Computed values

Crystal & Symmetry & Theory & Mean hole mass within the layers in r2SCAN [mₑ] \\
\hline
orthorhombic AlGaSe3 & Cmc21 & derived from a calculation of effective masses (r²SCAN on HSE06+D3's structure, without spin-orbit coupling) & 1.62 \\
InAlSe3 & Cmc21 & derived from a calculation of effective masses (r²SCAN on HSE06+D3's structure, without spin-orbit coupling) & 1.22 \\
InGaBr2 & Pmma & r²SCAN & 0.25 \\
orthorhombic In2TlBr3 & Cmcm & r²SCAN & 0.27 \\
orthorhombic SiSbH & Cmc21 & derived from a calculation of effective masses (r²SCAN on HSE06+D3's structure, without spin-orbit coupling) & 0.38 \\
Cu4CdSeI4 & I-4m2 & derived from a calculation of effective masses (r²SCAN on HSE06+D3's structure, without spin-orbit coupling) & 0.63 \\
rhombohedral MoTe2 & R3m & derived from a calculation of effective masses (r²SCAN on HSE06+D3's structure, without spin-orbit coupling) & 1.02 \\
orthorhombic SnPbI4 & Pmm2 & derived from a calculation of effective masses (r²SCAN on HSE06+D3's structure, without spin-orbit coupling) & 0.49 \\